Calculated properties

ordered Hf0.5Zr0.5V2 [F222] by DFT-r2SCAN -> intraband plasma frequency 1.42 eV, vF,rms 1.15 ×10⁵ m/s, bulk resistivity × electron mean free path 32.1 ×10⁻¹⁶ Ω m², lowest Drude plasma frequency 1.09 eV, ωp,max 1.91 eV, resistivity scaling figure of merit ρλ for the best axis 19.3 ×10⁻¹⁶ Ω m²